At the GGA-PBEsol level, trigonal C6CrSi4W (space group #156) shows a magnetic moment of 0.2 μB/atom.

According to rMS-RPBEl, ZrTiMoO6 (space group Cm) (on the lattice of HfZrMoO6) has a magnetic moment of 0.2 μB/atom.